First-principles data

Crystal  System  Theory  Remark  Result
cyclo[CCH(O)CH2CHCHCH]_ad + O_ad → cyclo[CCH(O)CHCHCHCH]_ad + OH_ad on the (10-11) surface of Ru  -  RPBE//rev-vdW-DF2  not checked against measurements  reaction energy (each species adsorbed separately) 0.23 eV
reaction SiI* + H* → HI* + Si* on Mo(110)  -  rev-vdW-DF2  not checked against measurements  reaction energy (each species adsorbed separately) 1.15 eV
amorphous SiO2 with 4.1 OH/nm²  reaction O-H* + AlMe2(OiPr) → O-AlMe(OiPr)* + CH4 (AlMe2(OiPr) = isopropoxodimethylaluminium) at a full inhibitor layer of (dimethylamino)trimethylsilane (bound by SiMe3(NMe2) + H* → SiC3H9* + C2H7N; 2.8 per nm²), less one molecule per cell,, 1.45 nm² periodic slab model  r2SCAN+rVV10  not checked against measurements; one patch of a glass that a learned potential made; the slab has a lower form  reaction energy (from the separated reactants to the adsorbed products) -2.11 eV